Calculated properties

compound	space group	system	method	result
Zn2MgSe3	P6_3mc, hexagonal	-	DFT-r2SCAN	ρ_calc 4.537 g/cm³; mean distance to the closest neighbouring atom 2.472 Å; a 4.065 Å; cell length c 20.05 Å; mean Zn-site bond distance (CN = 4) 2.474 Å
SnCd3SeTe3	R3m	-	N12	E_f -0.32 eV/atom
PtNiSi	P3m1	-	MACE-MPA-0 (machine-learned potential)	atomic volume 13.8 Å³/atom
Sc2CdO4	R3m	-	TM	atomic volume 13.5 Å³/atom
NbK2AsO6	Fm-3m, cubic	-	GW (G0W0@r2SCAN)	calculated minimum direct energy gap 3.712 eV
Cs2ZrCl4Br2	C2/m	-	DFT-PBEsol	lowest zone-centre optic mode frequency (negative when imaginary) 33.24 1/cm; mean electronic dielectric constant ε_∞ 3.344; directionally averaged long-wavelength refractive index 1.829
GeF4	I-43m, cubic	at 6 GPa	PBEsol0	calculated band-gap energy 8.26 eV
AuAs	Cmcm, orthorhombic	on the lattice of AuSb	DFT-r2SCAN	DOS near E_F (about ±0.2 eV) 0.444 states/eV per atom; average electron speed at the Fermi level 5.835 10⁵ m/s